Simulation summary

crystal & symmetry & functional & result \\
\hline
Sc6Ru5Ag & Immm & r²SCAN & colour CIELAB (L*) 73; colour CIELAB (a*) 1; colour CIELAB (b*) 6; colour CIELAB (C*) 7 \\
C7H6ClNO5 & P-1 & HSE & calculated band gap 3.2 eV \\